{"compound": "MgO", "system": "nitrogen–fluorine defect pair (N_O–F_O), charge +1, spin 1/2, about C2 symmetry, nucleus: O with 6 Mg at 2.09 to 2.12 Å, 2.97 Å from the atom with the most spin, mean of 2 alike", "method": "r2SCAN on HSE06 geometries", "remark": "in a test radical the isotropic part was over 25% off the all-electron value", "¹⁷O isotropic hyperfine coupling constant [MHz]": -7.78, "anisotropic ¹⁷O hyperfine coupling constant b (A∥ = a + 2b) [MHz]": -5.47}
{"compound": "HfO2", "space_group": "Pca21", "system": "N on O's site next to N on O's site, charge +1, spin 1/2, on the O site with 3 Hf at a mean 2.10 Å and the O site with 3 Hf at a mean 2.10 Å, about C1 symmetry, nucleus: O with 4 Hf at 2.11 to 2.25 Å, 3.14 Å from the atom with the most spin", "method": "DD-PBE0 on HSE06 geometries", "remark": "the electron may be partly the host's own", "¹⁷O isotropic hyperfine coupling constant [MHz]": -3.79, "anisotropic ¹⁷O hyperfine coupling constant b (A∥ = a + 2b) [MHz]": -1.50, "oxygen-17 quadrupole coupling constant (QCC) [MHz]": -0.92, "net spin within the atom's Voronoi cell [electrons]": 0.006}
{"compound": "alpha-Al2O3", "space_group": "R-3c", "system": "Ca on Al's site next to F on O's site, charge +2, spin 1, about C1 symmetry, nucleus: O with 3 Al at 1.86 to 1.96 Å, 1 O at 2.13 Å and 1 Ca at 2.14 Å, 2.13 Å from the atom with the most spin, mean of 2 alike", "method": "DD-PBE0 on HSE06 geometries", "¹⁷O isotropic hyperfine coupling constant [MHz]": -36.4, "anisotropic ¹⁷O hyperfine coupling constant b (A∥ = a + 2b) [MHz]": -36.9, "oxygen-17 quadrupole coupling constant (QCC) [MHz]": -7.08, "net spin within the atom's Voronoi cell [electrons]": 0.440}
{"compound": "monoclinic ZrO2", "space_group": "P21/c", "system": "Y on Zr's site next to Y on Zr's site, charge -1, spin 1/2, about C1 symmetry, nucleus: O with 2 Zr at 2.00 to 2.14 Å and 1 Y at 2.18 Å, 2.87 Å from the atom with the most spin", "method": "r2SCAN on HSE06 geometries", "remark": "this charge is never the stable one; in a test radical the isotropic part was over 25% off the all-electron value", "¹⁷O isotropic hyperfine coupling constant [MHz]": -9.75, "anisotropic ¹⁷O hyperfine coupling constant b (A∥ = a + 2b) [MHz]": -8.35}